Q: What does r2SCAN give for monoclinic Ba$_{2}$LaZrO$_{6}$ (space group No. 12) (8 GPa)?
A: The lowest zone-center optical phonon frequency (negative if imaginary) is 73.18 cm⁻¹.

Q: What does PBEsol give for hexagonal tungsten trisulphide (WS$_{3}$) (space group No. 191)?
A: The formation energy from the elements is -0.09 eV/atom.

Q: What does GAM give for rhombohedral SnSiGe$_{2}$ (space group No. 160) (+3% (0001) biaxial strain)?
A: The V/N is 28.0 Å^3/atom.

Task: estimate the PET-OMat-S (machine-learned potential) result for TaNbVN3 (space group P3) (remark: without LO-TO splitting).
Answer: highest-frequency Γ mode without LO–TO splitting 664 cm⁻¹

Q: What does EAM (force field) give for Ta2FeCoPd4 (space group Cmmm) (remark: doubtful: it relaxed to a cell whose proportions differ from the given one's by over 8%)?
A: The lowest zone-center optical phonon frequency (negative if imaginary) is 57.60 cm⁻¹.

Q: What does HSE06 give for cubic Mo$_{6}$RuNi (space group No. 200)?
A: The V/N is 14.6 Å^3/atom.

Task: estimate the PBEsol result for tetragonal BaPtZnGa$_{2}$ (space group No. 119).
Answer: V/N 21.1 Å^3/atom

Task: estimate the EAM (force field) result for monoclinic Ti$_{2}$Au$_{3}$ (space group No. 12).
Answer: V/N 17.8 Å^3/atom

Q: What does r2SCAN+D4 give for rhombohedral Cd$_{2}$Zn$_{3}$S$_{2}$Se$_{3}$ (space group No. 160)?
A: The lowest zone-center optical phonon frequency (negative if imaginary) is 28.76 cm⁻¹.

Q: What does r2SCAN give for Ba2HfZrO6 (space group Fm-3m) (-1% biaxial strain in the (001) plane)?
A: The energy relative to the unstrained structure is 3.806 meV per atom and the average of the two in-plane principal stresses (tension taken as positive) is -3.967 GPa.

Task: estimate the LDA result for orthorhombic YLuZrP$_{3}$ (space group No. 63).
Answer: density of electronic states g(E) within roughly 0.4 eV on either side of the Fermi level 0.280 states/eV per atom

Task: estimate the SOGGA result for monoclinic Si$_{4}$GeSn$_{3}$ (space group No. 3) ([001] axis strained uniaxially by +1.2%).
Answer: calculated E$_{gap}$ 0.00 eV

Q: What does QSGW give for trigonal ScInGaN$_{3}$ (space group No. 156) (6 GPa)?
A: The calculated minimum direct band gap is 3.400 eV.

Task: estimate the PBEsol result for Mg3Cd3S4Se2 (space group P4mm).
Answer: lowest zone-center optical phonon frequency (negative if imaginary) 39.60 cm⁻¹

Q: What does HISS give for monoclinic SrCa$_{4}$O$_{5}$ (space group No. 12) (+0.8% (001) biaxial strain)?
A: The calculated E$_{gap}$ is 5.97 eV.

Task: estimate the r2SCAN result for monoclinic Ru$_{5}$Ge (space group No. 10) (uniaxial strain ∥ [010]: +2%, transverse dimensions constant).
Answer: calculated E$_{gap}$ 0.00 eV

Task: estimate the LDA result for tetragonal Sr$_{2}$Fe$_{2}$OSe$_{2}$F$_{2}$ (space group No. 139) (12 GPa).
Answer: total magnetic moment per atom 0.67 μB per atom

Q: What does SevenNet-0 (machine-learned potential) give for monoclinic NaLiAu$_{2}$F$_{8}$ (space group No. 12) (+1.2% (001) biaxial strain)?
A: The lowest zone-center optical phonon frequency (negative if imaginary) is -37.58 cm⁻¹.

Task: estimate the r2SCAN result for cubic La$_{3}$AlS (space group No. 221).
Answer: calculated E$_{gap}$ 0.00 eV

Task: estimate the rMS-RPBEl result for tetragonal TaAu (space group No. 129) (4/4 SL).
Answer: density of electronic states g(E) within roughly 0.4 eV on either side of the Fermi level 0.582 states/eV per atom

Task: estimate the MACE-MPA-0 (machine-learned potential) result for tetragonal BaPdGa$_{3}$ (space group No. 107).
Answer: elastic stiffness c44 29.38 GPa, VRH Poisson's ratio 0.291, polycrystalline longitudinal sound velocity 3.459 km s⁻¹, transverse acoustic velocity v$_{T}$ in polycrystalline form 1.878 km s⁻¹ and Debye temperature Θ$_{D}$ from the average sound velocity 220.4 K

Q: What does PET-MAD-S 1.6+D3(BJ) (machine-learned potential) give for rhombohedral RbRhSe$_{2}$ (space group No. 160) (remark: without LO-TO splitting)?
A: The highest-frequency Γ mode without LO–TO splitting is 222 cm⁻¹.

Task: estimate the rVV10 result for monoclinic Pb$_{4}$Br$_{4}$ICl$_{3}$ (space group No. 8).
Answer: V/N 34.2 Å^3/atom

Task: estimate the r2SCAN result for two-layer pseudowollastonite (monocalcium silicate) (space group No. 15) (+2% (001) biaxial strain).
Answer: lowest zone-center optical phonon frequency (negative if imaginary) 60.23 cm⁻¹, mean high-frequency relative permittivity 2.693 and directionally averaged long-wavelength refractive index 1.641
Measurements on unstrained CaSiO3 (pseudowollastonite, C2/c) find a refractive index of 1.611 (at 589 nm).

Q: What does PBEsol+DMFT give for tetragonal PbNi$_{2}$Sn$_{2}$O$_{7}$ (space group No. 139) (remark: not the ground state)?
A: The largest long-lived d-shell local moment in the paramagnetic state is 1.885 μ_B and the highest instantaneous on-site magnetic moment of the d electrons is 1.915 μ_B.

Q: What does PET-OMat-S (machine-learned potential) give for CoPdNi2 (space group R3m)?
A: The elastic stiffness c44 is 66.12 GPa, the VRH Poisson's ratio is 0.313, the polycrystalline longitudinal sound velocity is 5.517 km s⁻¹, the transverse acoustic velocity v$_{T}$ in polycrystalline form is 2.876 km s⁻¹ and the Debye temperature Θ$_{D}$ from the average sound velocity is 417.4 K.

Q: What does rVV10+SOC give for trigonal Ge$_{2}$NiF$_{6}$ (space group No. 147)?
A: The total magnetic moment per atom is 0.22 μB per atom.

Q: What does r2SCAN give for PbCd3TeSSe2 (space group Cm)?
A: The V/N is 30.6 Å^3/atom.

Q: What does PBEsol give for trigonal CoPdAg$_{2}$In (space group No. 156) (+1.6% (0001) biaxial strain)?
A: The density of electronic states g(E) within roughly 0.2 eV on either side of the Fermi level is 1.075 states/eV per atom, the spin polarisation near the Fermi level is -65.47 %, the largest local magnetic moment (spin contribution) is 1.860 μ_B, the energy relative to the unstrained structure is 5.181 meV per atom and the average of the two in-plane principal stresses (tension taken as positive) is 2.932 GPa.

Task: estimate the SevenNet-0 (machine-learned potential) result for Zn₃SSeTe (space group Cm, monoclinic).
Answer: lowest zone-center optical phonon frequency (negative if imaginary) 57.28 cm⁻¹

Q: What does vdW-DF give for tetragonal Tl$_{2}$AlGaS$_{4}$ (space group No. 121)?
A: The density of electronic states g(E) within roughly 0.2 eV on either side of the Fermi level is 0.118 states/eV per atom.

Q: What does r2SCAN+rVV10 give for hexagonal W$_{2}$RuN (space group No. 187)?
A: The (ρλ)_ab is 10.55 10⁻¹⁶ Ω m² and the ρ × λ parallel to the c axis is 11.81 10⁻¹⁶ Ω m².